Calculated properties

Compound & Space group & Method & Remark & Result & measured \\
\hline
Bi2FeO(SeO3)2Cl3 & #11 & r2SCAN+U+rVV10 & - & magnitude of the Fe spin magnetic moment with spin-orbit coupling 3.97 Bohr magnetons & - \\
SrSn4Te5 & #71 & r²SCAN & - & r2SCAN-calculated gap in the absence of spin-orbit effects 0.52 eV & - \\
Ba6As2PN & #14 & r2SCAN+rVV10 & - & mean Ba Bader volume 31.3 Å3; mean As Bader volume 49.7 Å3; mean P Bader volume 40.6 Å3; mean N Bader volume 21.5 Å3 & - \\
YAsO3 & #11 & r²SCAN & elastically unstable & C46 56.3 GPa & - \\
Sc4MgAg2Zn & R-3m & r²SCAN & metallic, and in good metals electrons carry most of the heat & K/G 2.26; longitudinal sound velocity 4.93 km s⁻¹; transverse sound velocity 2.60 km s⁻¹; Debye velocity 2.91 km s⁻¹; θ_D 317 K; theoretical minimum κ_L 0.76 W/mK & - \\
SrMg11Au & #12 & r²SCAN & - & mean Sr Bader volume 22.5 Å3; mean Mg Bader volume 16.6 Å3; mean Au Bader volume 67.6 Å3 & - \\
ScVFe4 & #216 & r2SCAN+SOC & - & total spin magnetisation (μ₀M_spin) 0.89 T & - \\
thallium fluoride & #129 & r2SCAN+rVV10 shifted to the HSE06 gap & - & refractive index extrapolated to infinite wavelength 2.13; high-frequency dielectric constant 4.56; n(589 nm) 2.23; birefringence in the long-wavelength limit 0.039; birefringence at 589 nm 0.057; V_d 15 & TlF (Pbcm): refractive index 2.055 (at 589 nm) \\
Y4NiTeSe2 & #10 & r2SCAN+rVV10 & - & interband part of Im ε(ω) at a photon energy of 0.5 eV 43; interband part of Im ε(ω) at a photon energy of 0.75 eV 26; interband part of Im ε(ω) at a photon energy of 1 eV 14; interband part of Im ε(ω) at a photon energy of 1.25 eV 7.9; interband part of Im ε(ω) at a photon energy of 1.5 eV 5.8; interband part of Im ε(ω) at a photon energy of 2 eV 7.2 & - \\
CrTeS & #156 & r2SCAN+rVV10 & - & bare plasma frequency ω_pl 3.92 eV; rms electron group velocity at E_F 5.99 ×10⁵ m/s; ρ_0 × λ 20.5 ×10⁻¹⁶ Ω m²; lowest free-carrier plasma energy 1.46 eV; Drude plasma energy (maximum over directions) 4.69 eV; ρλ product along the best axis 14.5 ×10⁻¹⁶ Ω m² & - \\
Rb2Ga2Si3O10 & #5 & r²SCAN & - & avg. Bader charge (Rb) 0.90 e; avg. Bader charge (Ga) 2.00 e; avg. Bader charge (Si) 3.32 e; avg. Bader charge (O) -1.58 e & - \\
CoPt2O6 & #162 & r2SCAN+U & - & CIELAB lightness L* 52; CIE a* 3; CIE 1976 b* coordinate -11; C*_ab 11 & - \\
In2PaBr6 & P21/c & r2SCAN+rVV10 & - & formation energy per atom -1.28 eV atom⁻¹ & - \\
magnesium bromide chloride & #11 & r2SCAN+rVV10 & - & energy above the convex hull 6 meV per atom; cohesion energy 3.50 eV atom⁻¹; density ρ 3.15 g/cm^3 & - \\
C22H10F6 & #14 & HSE & - & calculated bandgap 3.11 eV & - \\
Sc2Pt5Ga & #55 & r²SCAN & - & interband part of Im ε(ω) at a photon energy of 0.5 eV 39; interband part of Im ε(ω) at a photon energy of 0.75 eV 25; interband part of Im ε(ω) at a photon energy of 1 eV 19; interband part of Im ε(ω) at a photon energy of 1.25 eV 21; interband part of Im ε(ω) at a photon energy of 1.5 eV 26; interband part of Im ε(ω) at a photon energy of 2 eV 36 & - \\